Formula & Symmetry & Case & Method & Remark & Result \\
\hline
interstitial H near the interface of HfO2/SiO2 on Si(110) & - & 0.6 Å into the Si from interface 1, the upper (110) face of Si against SiO2, bonded to 1 Si at charge +1, bonded to 1 Si at charge -1 & DFT (r2SCAN) & one site in one model; its depth differs with its charge; the same calculation in HSE06 missed its lab check & thermodynamic transition level ε(+1/-1) relative to the Si valence band maximum 0.68 eV \\
gas-phase dissociative electron attachment e⁻ + SeH(NHtBu) → Se(NHtBu) + H⁻ & - & - & CCSD(T)//ωB97X-D3(BJ) & not checked against measurements & Eth (thermochemical, 0 K) 2.04 eV \\
ordered Hf0.5Zr0.5O2 & Pc, No. 7 & Al–Al complex (Al_Zr–Al_Zr), polar orthorhombic phase, Hf and Zr in alternate (001) planes, charge -1, spin 1/2, about C1 symmetry, nucleus: Hf with 7 O at 2.03 to 2.32 Å, 2.21 Å from the atom with the most spin & PBEsol on HSE06 geometries & this charge is never the stable one & integrated spin magnetization in the atom's Voronoi volume -0.005 electrons \\
hydroxylated monoclinic ZrO2(001), with 7.5 bridging OH per nm² & - & surface O atom (bonded to 2 Zr, and to Hf of the adsorbate; level with the adsorbate-free surface's top heavy atom; one of 2 alike) beside reacted Hf(NMe2)4 (turned into C8H26HfN4 (with H2 from the slab, on O)), coverage 0.93 per nm² & r2SCAN+rVV10 & other products may be lower & shortest O–Zr bond 2.08 angstrom; longest O-Zr bond distance 2.25 angstrom; surface–adsorbate O–Hf bond length 2.02 angstrom \\
bare Si(111), with adatoms and rest atoms (2×2) & - & etch step COF2(g) → COF (on 1 Si) + F (on 1 Si) (COF2 breaking its C-F bond), 1.54 nm² cell & RPBE//r2SCAN+rVV10 & not checked against measurements & energy of adsorption before the reaction step (negative if bound) 0.05 eV; energy change from the separated reactants to the product -2.78 eV \\
sapphire (aluminum(III) oxide) & - & Zn–F complex (Zn_Al–F_O), minimum-energy configuration at every charge state & hybrid DFT (HSE06) & the supercell may bias an open shell's anisotropy; it may have changed its form; not checked against measurements & ΔE_form (-2% biaxial strain, (001) plane, q = +1, EF at VBM) 351 meV \\
hydroxylated (-111) facet of m-HfO2 bearing 2.3 terminal and 2.3 bridging OH groups plus 2.3 adsorbed H2O per nm² & - & C atom (in C5H7O2; bonded to H and 2 C) of reacted acetylacetone (enol) (split into C5H7O2 (on Hf) and H (on O)), adsorption density 0.76 nm⁻² & r2SCAN+rVV10 & other products may be lower & length of the C–H bond 1.08 angstrom; lower end of the C–C bond-length range 1.40 angstrom; max. C-C bond distance 1.41 angstrom; z − z(top heavy atom of the adsorbate-free surface) 2.4 angstrom \\
reaction IrCp(CO)2* → Ir(cyclo[CCHCHCHCH])(CO)2* + H* on Ir(211) precovered with 7.7 CO per nm² & - & periodic surface cell of 1.82 square nanometres & optB88-vdW//rev-vdW-DF2 & the same calculation in rev-vdW-DF2 missed its lab check on clean surfaces' barriers; an adsorbate's ring lies on the surface, and has nearly left its metal; an adsorbed state may be short-lived & activation energy (Ea) relative to the adsorbed reactant state 0.88 eV \\
aqueous cleavage of the Si-O bond of Si-OH at a corner of the cage Si4O6, whose other corners bear H (a cluster model of SiO2) by OH⁻ & - & explicit solvation by 3 further H2O, 1 mol dm⁻³ etchant, associative mechanism as an alternative to the lowest route found & r2SCAN-D4/SMD//B3LYP-D4 & this method missed its lab check & Δ‡G at 25 °C (greatest increase from the reactants or any preceding local minimum) 59.4 kJ/mol \\
amorphous mixed oxide of indium, gallium and zinc in the atomic proportions 2:1:2 & - & O atom (bonded to 3 In and 1 Ga at 1.87 to 2.35 Å), quenched, defect-free, sample ID 6 & r2SCAN with semicore states & such values missed their lab check; a learned potential made the glass & ¹⁷O quadrupolar coupling constant C_Q -4.47 MHz \\
hydroxylated hexagonal La2O3(0001) (10.0 OH/nm²) & - & Si atom (in H2ISi; bonded to 2 H and I, and to O of the surface) of reacted SiH2I2 (split into H2ISi (on O) and I (on La)), adsorption density 0.83 nm⁻² & HSE06 ΔSCF on r2SCAN+rVV10 geometries & its lab check passed, but had no case like this; one of several forms of this termination; the surface is metastable, as it has a lower form; other products may be lower; a little less sure, as it converged slowly & Si 2p3/2 binding energy (referenced to the vacuum level of the adsorbate-free surface, calibrated to one measured line) 105.04 eV \\
amorphous CaMgSi2O6 network & - & reaction Ca-O + NH3 → Ca-NH2 + H-O of one molecule with one Ca-O bond, scissile Ca–O bond of 2.31 Å, picked for low TS and product energy, attacked Ca bound to 6 O, leaving O bound to 1 Si and 2 Ca at angles of 108° and 132° to the bond & rev-vdW-DF2 on r2SCAN+rVV10 geometries & the same calculation in r2SCAN+rVV10 missed its lab check on reaction energies; a learned potential made the glass; other bonds change too; the search is unsure in glasses with a metal; the attacked bond doesn't fully break & overall reaction energy from the free gas molecule and guest-free glass to the product (negative if downhill) 0.64 eV \\
protolytic ligand substitution of Ta(CH3)3Cl2(g) with CH3C(O)OH(g) that produces Ta(CH3C(O)O)(CH3)2Cl2(g) and releases CH4(g) & - & - & CCSD(T)//ωB97X-D3(BJ) & the same calculation in ωB97M-V missed its lab check on transition metals' reaction enthalpies & enthalpy of reaction at 298 K -161.2 kJ/mol \\
protolytic elimination of CH4 from B(CH3)(NH2)2 + NH3 to form B(NH2)3 in the gas phase & - & - & r2SCAN-D4//ωB97X-D3(BJ) & the same calculation in ωB97M-V missed its lab check on activation energies & enthalpy barrier at 298 K with respect to the free reactants on the singlet potential energy surface 189.3 kJ/mol \\
low quartz (silicon(IV) oxide) & - & Na–Ge complex (Na_i–Ge_Si), total magnetic moment 1 μB for q = 0 and 0 μB for q = -1, metastable configuration at q = 0 & DFT (r2SCAN) & it has rearranged away from the named sites; one charge is never the lowest (negative U); such energies were too low in their lab check & Eem for electron capture at q = 0 (vertical, if radiative) 2.10 eV; vertical absorption energy for exciting an electron from the defect at charge -1 to the conduction band 4.71 eV; classical (Franck-Condon) emission energy for radiative hole capture at charge -1 1.90 eV; vertical absorption energy for exciting a valence band electron to the defect at charge 0 4.51 eV \\
Ge(110) surface covered with adsorbed hydrogen & - & reaction SiH3CH3(g) + H* → SiH2CH3* + H2(g) (exchange with a surface group; the two bonds swap partners) at a surface Ge atom, 1.36 nm² simulation cell & r2SCAN+rVV10 & - & TS distance between the Si and Ge atoms that become bonded 2.91 angstrom; R(H-H) in the transition-state geometry, new bond 0.91 angstrom; d(Si–H) at the TS (bond cleaved) 1.75 angstrom; d(Ge–H) at the TS (bond cleaved) 2.17 angstrom; lower bound on the imaginary frequency of the transition state 934 1/cm \\
sinoite (disilicon dinitride oxide) & - & Mn dopant on a Si site, total magnetization (μB): 2 for q = +1, 3 for q = 0 & HISS & such values missed their lab check & Eem for electron capture at q = +1 (vertical, if radiative) 5.25 eV; vertical absorption energy for exciting an electron from the defect at charge 0 to the conduction band 7.37 eV; classical (Franck-Condon) emission energy for radiative hole capture at charge 0 0.06 eV; vertical absorption energy for exciting a valence band electron to the defect at charge +1 2.18 eV \\
a Si dangling bond (backed by three C) near the interface of Al2O3 on 4H-SiC(0001) & - & 0.8 Å into the 4H-SiC from interface 1, the Si face, (0001), of 4H-SiC against Al2O3, total charge 0, reaction: Si• + HCl → Si-Cl + H & r2SCAN+rVV10 & one path at one site in one model; the start was held apart, and is no minimum; the path dips below its end; not checked against measurements & ΔE = E_final − E_initial -0.78 eV \\
Al-site P at the coincidence interface of IrAl(110) on O-terminated α-quartz SiO2(0001) & - & interfacial solute density of one atom per 1.27 nm², 10:6 surface cells in coincidence at 0°, SiO2 side strained by 1.4% and -0.6% & DFT (r2SCAN) & not checked against measurements; an idealized interface, with no sites tried inside the SiO2; the partner has distorted; the host has moments that may be an artifact; the conductor would break within itself first; the fracture surfaces are metastable; the bare oxygen-rich face may have a lower form & E_seg^FS, substitutional solute from bulk IrAl to the IrAl fracture surface (negative = bound) -4.75 eV \\
the reaction HfNI2* → HfI2* + N* on Hf/N-terminated HfN(100) & - & - & RPBE//rev-vdW-DF2 & - & activation energy (Ea) relative to the adsorbed reactant state 3.19 eV \\
unpassivated Pt(111) surface & - & reaction N2H4 → NHNH2* + H* (dissociative adsorption), 1.07 nm² simulation cell & r2SCAN+rVV10 & its electronic state is in doubt & zero-point vibrational contribution to the activation energy out of the adsorbed precursor state -0.19 eV; ZPE correction to the apparent activation barrier, measured from the separated reactants -0.09 eV; zero-point energy correction to the adsorption energy before reaction 0.09 eV; ΔZPE of reaction (separated reactants → product) -0.04 eV \\
a-GaZnO (Ga:Zn = 2:1) & - & Ga atom (with a share of the trapped electrons; neighbours O at 1.88, 1.89, 2.17 and 2.28 Å; nearest metal Zn at 2.30 Å; 2.79 Å from the defect) at an O vacancy holding one H (charge -1; as H on metal; the missing O was bonded to 3 Ga; nearest metals Ga at 1.5 Å, Ga at 2.0 Å, Zn at 2.7 Å, Ga at 2.8 Å and Zn at 3.4 Å) & HSE06 ΔSCF on r2SCAN geometries & not checked against measurements; a learned potential made the glass; metals trap two of the electrons; without the cell's charged background, about 0.2 eV higher per unit of positive charge & Ga 2p core-level binding energy shift relative to the Ga average in the defect-free film -1.08 eV \\
bare (10-10) β-Si3N4 & - & surface N atom (bonded to 3 Si; 2.0 Å below the adsorbate-free surface's top heavy atom; one of 2 alike) beside reacted SiCl4 (split into Cl2Si (on N) and 2 × Cl (on Si)), adsorption density 0.76 nm⁻² & HSE06 ΔSCF on r2SCAN+rVV10 geometries & its lab check passed, but had no case like this; other products may be lower & N 1s binding energy (referenced to the vacuum level of the adsorbate-free surface, calibrated to one measured line) 403.50 eV; N 1s binding energy shift relative to the substrate peak -0.09 eV \\
reaction Ni(tmeda)Cl2* → NiCl2* + tmeda* on Al/Ni-terminated NiAl(110) precovered with 7.3 CH3 per nm² & - & 1.64 nm² cell, tmeda: tetramethylethylenediamine & rev-vdW-DF2 & this method missed its lab check on clean surfaces' barriers; DFT didn't follow the whole path & activation energy (Ea) relative to the adsorbed reactant state 0.76 eV \\